Calculated properties

Within r²SCAN+rVV10, initially bare tetragonal SrTiO3(001), SrO-ended, after replacing 2.5 O per nm² by 2 F each (1.21 nm² cell) (remark: from a provisional projection) is found to have a mean ICOHP in the starting surface of the titanium–oxygen back bonds that remain intact, surface Ti subsequently bonded to 1 added F of -4.44 eV and a mean ICOHP of the intact Ti–O back bonds after modification, for surface Ti bonded to 1 added F of -4.96 eV.
Zn on Mg's site in MgO (Fm-3m) (charge +1, spin 1/2, about D2h symmetry, nucleus: O with 1 Zn at 2.07 Å and 5 Mg at 2.11 to 2.16 Å, 2.9 Å from the atom with the most spin, mean of 2 alike) was studied in DD-PBE0 on HSE06 geometries, where its ¹⁷O A_iso equals -16.6 MHz, its uniaxial hyperfine constant b of the oxygen-17 nucleus (A∥ = a + 2b) equals -23.3 MHz, its CQ(¹⁷O) equals -4.33 MHz and its net unpaired spin inside the atomic Voronoi polyhedron equals 0.138 electrons.
Within transition-state theory on HSE06-D3(BJ)//r²SCAN+rVV10 with a CCSD(T) cluster correction, the reaction O-H* + Si3H8 → O-SiH2(SiH3)* + SiH4 (first ligand exchange) on non-crystalline SiO2 bearing 4.1 surface OH groups per nm² (1.45 nm² supercell) (remark: r2SCAN+rVV10 missed its lab check on barriers; one patch of a glass that a learned potential made) is found to have a base-10 logarithm of the forward reaction rate constant (s⁻¹) from the adsorbed complex at 300 °C of -5.7 and a base-10 logarithm of the forward reaction rate constant (s⁻¹) from the adsorbed complex at 400 °C of -3.1.
gas-phase ligand exchange between Ga(CH3)3 and BBr3 to form Ga(CH3)2Br and BBr2CH3 was studied in transition-state theory with Eckart tunneling on ωB97M-V//ωB97X-D3(BJ) (remark: not checked against measurements), where its base-10 logarithm of the limiting high-pressure rate constant k∞ in cm³ molecule⁻¹ s⁻¹ at 100 °C equals -18.1, its base-10 logarithm of the limiting high-pressure rate constant k∞ in cm³ molecule⁻¹ s⁻¹ at 200 °C equals -17.4, its base-10 logarithm of the limiting high-pressure rate constant k∞ in cm³ molecule⁻¹ s⁻¹ at 300 °C equals -16.9 and its base-10 logarithm of the limiting high-pressure rate constant k∞ in cm³ molecule⁻¹ s⁻¹ at 400 °C equals -16.6.
Within HSE06 on r²SCAN geometries, a Ga atom (bonded to 6 O at 1.88 to 2.20 Å) in amorphous InGaO_x (In/Ga = 1/2) (undefected host, quenched structure no. 7) (remark: such values missed their lab check; a learned potential made the glass) is found to have a NQCC C_Q for Ga-71 of 15.2 MHz.
The recoil ejection of O from the surface of initially clean asymmetric-dimer Ge(100)-p(2×2) with O added to a coverage of 1.6 × 10¹⁴ atoms/cm² (primary knock-on atom O, 0.10 Å deeper than the outermost atom, 2 O–Ge bonds to the slab, directed along the normal toward vacuum, 1.28 nm² cell, 0 K) was studied in r2SCAN, where its pre-kick mean O-Ge bond length to the surface equals 1.82 angstrom and its net atomic charge from Bader analysis of the O atom about to be kicked equals -1.15 e.
Within r2SCAN, vanadium incorporated on the Si sublattice paired with a C-site vacancy in 4H-silicon carbide (in the hh configuration (C on h, Si on h), M = 1 μB (q = +2) and 2 μB (q = +1), metastable structure at q = +2) (remark: one charge would lose its carrier to a band; such barriers missed their lab check, and real ones can be far lower) is found to have a classical barrier to hole trapping by the defect in charge state +1, from configuration-coordinate curves of 0.18 eV and a Marcus activation energy for hole capture by the defect in charge state +1 of 0.18 eV.
Within RPBE on rescaled r²SCAN geometries, O at a vacancy trap on the Pt sublattice of platinum dialuminide (PtAl2) (Fm-3m, #225) (remark: not checked against measurements; the lowest interstitial has a host atom off its site, which may take a high barrier to reach; in the undisturbed crystal it would dissolve less, bind to vacancies more strongly and perhaps move faster) is found to have a log₁₀ cv for 50% O trapping at 100 °C (cv in vacancies per host atom) of -23.0, a log₁₀ cv for 50% O trapping at 400 °C (cv in vacancies per host atom) of -12.8 and a log₁₀ cv for 50% O trapping at 800 °C (cv in vacancies per host atom) of -8.1.